compound & system & method & remark & result \\
\hline
O-site N in amorphous Ga-Zn mixed oxide ([Ga]:[Zn] = 2:1) & nearest neighbors of the original O atom: Ga (1.94 Å), Zn (1.97 Å), Zn (1.98 Å), Ga (2.13 Å) & DFT (r2SCAN) & a learned potential made the glass; not checked against measurements, and a related check on crystals missed; the RPA puts such levels lower in energy; one site in one model; includes a lasting rearrangement of the glass & (+/-) CTL below the CBM 1.41 eV \\
interstitial O₂ in amorphous Ga-Zn-O (Ga:Zn = 5:1) & adjacent to a void, where the charge 0 state is a triplet O₂ molecule with no metal bound to either O & hybrid DFT (HSE06) & a learned potential made the glass; not checked against measurements, and a related check on crystals missed; one site in one model & (0/2-) CTL below the CBM 1.19 eV; (0/-) CTL below the CBM 1.53 eV \\
O-site Cl in amorphous In-Ga mixed oxide ([In]:[Ga] = 2:1) & O site originally coordinated by two Ga at 1.87 and 1.89 Å and two In at 2.41 and 2.47 Å & HSE06 (relaxed in HSE06) & a learned potential made the glass; not checked against measurements; one site in one model; one of its charges may have a lower form; includes a lasting rearrangement of the glass & (+/-) CTL below the CBM -0.84 eV \\
Cl on O's site in amorphous InGaZnO4 of low density (5.53 g/cm³) & at an O site originally bonded to Ga at 1.86 Å, Zn at 1.94 Å, In at 2.32 Å, In at 2.40 Å & DD-PBE0 & a learned potential made the glass; not checked against measurements; one site in one model; one of its charges may have a lower form; the ion has left its site, so it's more like an interstitial near a neutral vacancy; includes a lasting rearrangement of the glass; a lower form of another sort isn't counted & (+/-) CTL below the CBM 0.19 eV \\
O-site F in amorphous In-Ga mixed oxide ([In]:[Ga] = 1:5) & mean value over the sites & HSE06 (relaxed in HSE06) & a learned potential made the glass; not checked against measurements; some of its traps are shallow in r2SCAN, and may ionise in a larger cell & (+/-) CTL below the CBM -0.40 eV \\
interstitial O in amorphous In-Ga oxide (In:Ga = 3:1) & at a site where it rests at charge 0 as a peroxide ion, with O bonded to Ga at 2.04 Å, In at 2.14 Å, and O bonded to In at 2.16 Å, In at 2.32 Å, In at 2.40 Å & HSE06 (relaxed in HSE06) & a learned potential made the glass; not checked against measurements, and a related check on crystals missed; one site in one model; includes a lasting rearrangement of the glass & (0/-) CTL below the CBM -0.01 eV \\
V_O in a-In-W-O (In:W = 5:1) & 2 In in the first coordination shell of the O site, averaged over 3 sites & hybrid DFT (HSE06) & a learned potential made the glass; not checked against measurements; the RPA puts such levels lower in energy; single trapped electrons weren't searched, and may be lower in hybrids; leaves out sites that trap nothing; at some sites another trap is over 1 eV lower & (2+/0) CTL below the CBM -0.17 eV; (+2/0) charge transition level below the conduction band minimum, after any downhill hop in each charge state -0.17 eV \\
hydrogen interstitial defect in a-In-Si-O, In/Si = 5/1 & 155-atom supercell, sample 4 & hybrid DFT (HSE06) & a learned potential made the glass; not checked against measurements; the RPA puts such levels lower in energy & (+1/-1) transition level below the conduction band minimum (most stable site for each charge state, hydride only for charge -1) -1.05 eV \\